According to rev-vdW-DF2, CaRuCdH6 [Cm] (remark: doubtful) has a mean electron effective mass of 0.76 electron masses.
At the SOGGA level, CaMgTi2O6 [R3] shows a mean electron effective mass of 3.41 electron masses.
At the GGA-PBEsol level, LiSbSe2 [R-3m] shows a mean electron effective mass of 0.17 electron masses.
At the GGA-PBEsol level, Cd3Hg2Zn3S8 [P3m1] shows a mean electron effective mass of 0.09 electron masses.
At the r2SCAN meta-GGA level, BeCdZn2Se4 [R3m] shows a mean electron effective mass of 0.14 electron masses.
At the r2SCAN meta-GGA level, MgBeGe2As2P2 [C2] shows a mean electron effective mass of 0.22 electron masses.
According to HSE03, Rb2V2Br3Cl3 [Pm] (remark: not the ground state) has a mean electron effective mass of 0.90 electron masses.
At the AM05 level, Sr2Ca4TeSe5 [C2] (remark: doubtful) shows a mean electron effective mass of 0.38 electron masses.
According to r²SCAN+D3(BJ), ScSb3Se2Te4 [R3m] has a mean electron effective mass of 0.16 electron masses.
At the mBEEF level, Ca5Bi2O2 [P4/mmm] shows a mean electron effective mass of 0.21 electron masses.
At the LAK level, BaSb2O6 [Pbam] shows a mean electron effective mass of 0.30 electron masses.
According to r²SCAN+D3(BJ), ZrHf2S2Se4 [P3m1] has a mean electron effective mass of 0.63 electron masses.